DFT results

We ran GGA-PBEsol on Pd3 Sn1 [Pm-3m] (lattice fixed to that of CoPd3) and found that its mean distance to the nearest neighbour is 2.686 Å and its mean distance from the Sn site to its 12 nearest neighbours is 2.686 Å.
We ran GGA-PBE on Nb1 O4 Ru1 [Cmmm] (+1.6% uniaxial strain parallel to [100]) and found that its magnetic moment is 0.17 μB/atom.
We ran DFT-LDA on Cr3 Ge2 [P-6m2] and found that its density of states within about 0.2 eV of the Fermi level is 0.685 states/eV per atom, its shear modulus (Hill average) is 69.86 GPa, its Young's modulus (Hill average) is 188.6 GPa, its elastic constant C11 is 314.2 GPa, its elastic constant C12 is 185.5 GPa and its elastic constant C13 is 127.3 GPa.
When La1 Na1 O6 Zr2 [Pmma] is calculated with GGA-PBE, the calculated smallest direct gap is 3.659 eV.
We ran r²SCAN on Cr1 O7 Sr1 V2 [Pmmn] and found that its largest spin moment on one atom is 2.100 μB.
We ran r²SCAN on FeB-type TiSi (+2% uniaxial strain parallel to [001]) and found that its lowest optical phonon at the zone centre (negative if imaginary) is 167.8 cm⁻¹.
We ran r²SCAN on As1 Ga4 P2 Sb1 [Amm2] (+3% uniaxial strain parallel to [100]) and found that its calculated band gap is 0.52 eV.
When La1 O6 Sn2 Sr1 [R32] is calculated with GGA-PBE, the lattice constant a is 5.951 Å, the lattice constant c is 14.34 Å, the density is 6.344 g/cm³ and the mean distance to the nearest neighbour is 2.213 Å.
When C1 Ca1 N1 Sb1 [R3m] is calculated with GGA-PBEsol, the density is 3.442 g/cm³, the mean distance to the nearest neighbour is 1.746 Å, the lattice constant a is 4.231 Å, the lattice constant c is 17.53 Å and the mean distance from the Sb site to its first shell of neighbours is 1.977 Å.
When Ag2 As2 Hg1 Mg1 S6 [P1] (under uniaxial strain of +1.5% in the [100] direction, other dimensions fixed) is calculated with HSE06+D3(BJ), the calculated band gap is 2.39 eV.
When Bi1 La2 [I4/mmm] is calculated with GGA-PBE, the density of states within about 0.2 eV of the Fermi level is 1.326 states/eV per atom.
Experiment gives unstrained C (diamond, Fd-3m) a highest zone-centre phonon of 1332 cm⁻¹ (single crystal, T2g, Raman). When C [Fd-3m] (+3% biaxial strain in the (110) plane) is calculated with GGA-PBE (remark: without LO-TO splitting), the highest zone-center phonon is 1272 cm-1.